H-terminated AlN(000-1), reaction GaCH3(g) + H* → GaH(CH3)* (insertion in a surface bond) at a surface N atom, θ_H = 0.75 ML, cell area 1.00 nm² by r2SCAN+rVV10 => new Ga-N bond length in the product 2.08 Å, new Ga-H bond length in the product 1.58 Å